Within LAK on r²SCAN geometries, an O atom (bonded to 2 In and 2 Ga at 1.88 to 2.34 Å) in low-density a-InGaZnO4 (ρ = 5.53 g/cm³) (defect-free, melt-quenched sample 3) (remark: such values missed their lab check; a learned potential made the glass; the sign means little, as η is near 1) is found to have an oxygen-17 quadrupolar coupling C_Q of 1.60 MHz.